Simulation summary

| compound | space group | system | theory | on-site force constant of Re (softest direction) [eV/Å²] | on-site force constant of Re (intermediate direction) [eV/Å²] | on-site force constant of Re (stiffest direction) [eV/Å²] |
|---|---|---|---|---|---|---|
| 4H-SiC | P63mc | Re on Si's site, 4H polytype, hexagonal (h) Si site, charge +1, 2 unpaired electrons | r2SCAN | 29.3 | 29.4 | 29.4 |